First-principles data

Crystal; System; Functional; Remark; Result
clean C54-TiSi2(001); "surface Ti atom (bonded to 8 Si, and to S of the adsorbate; level with the adsorbate-free surface's top heavy atom) beside intact adsorbed MeSH, at a coverage of 0.64/nm²"; r2SCAN ΔSCF on r2SCAN+rVV10 geometries; "its lab check passed, but had no case like this; the thin slab distorts; the surface is metastable, as it has a lower form; its calibration, in a metal, may not carry over"; Ti 2p3/2 XPS peak position on a Fermi-referenced binding-energy scale calibrated with one measured line 453.86 eV
bare TiN(100); "surface Ti atom (bonded to 5 N, and to C of the adsorbate; 0.1 Å below the adsorbate-free surface's top heavy atom) beside intact adsorbed (benzene)(1,3-cyclohexadiene)ruthenium, coverage 0.86 per nm²"; PBEsol ΔSCF on r2SCAN+rVV10 geometries; "its lab check passed, but had no case like this; partly dissociated, with a bond stretched by over 18%; its calibration, in a metal, may not carry over"; Ti 2p3/2 XPS peak position on a Fermi-referenced binding-energy scale calibrated with one measured line 454.80 eV
chlorinated rutile TiO2(110), with 2.6 terminal Cl and 2.6 bridging Cl per nm²; "surface Ti atom (bonded to 5 O; 2.7 Å below the surface's top heavy atom; one of 3 alike)"; HSE06 ΔSCF on r2SCAN+rVV10 geometries; "its lab check passed, but had no case like this; its calibration, in a metal, may not carry over; less sure for a transition metal in a compound"; Ti 2p3/2 XPS binding energy on the vacuum scale with single-line experimental calibration 464.44 eV
monoclinic ZrO2(010) between TiN(001) electrodes with 5.5 more O per nm²; "Ti atom (bonded to 2 O at 1.81 to 2.21 Å and 4 N at 2.06 to 2.22 Å; 2.2 Å from the defect's centre; in the electrode's outer plane) at an N vacancy (in the electrode's outer plane) in a stack"; LAK ΔSCF on r2SCAN geometries; "atoms' shifts narrowly missed their lab check; one small model of the interface; includes a wider rearrangement of the stack; atoms move off their sites"; "Fermi-level-referenced Ti 2p3/2 binding energy (calibrated with one measured line) 455.84 eV; Ti 2p core-level shift (CLS) referenced to the mean binding energy within the electrode in the absence of the defect 0.92 eV"